crystal & space group & theory & result \\
\hline
Bi2TiAlO6 & P4/mmm & PBE & a-axis lattice constant 3.895 Å; c-axis length 7.768 Å; density ρ 8.296 g/cm³; nearest-neighbor distance averaged over all atoms 2.074 Å \\
Ga$_{2}$InPAs$_{2}$ & P3m1, no. 156 & PBE & formation energy from the elements -0.29 eV/atom \\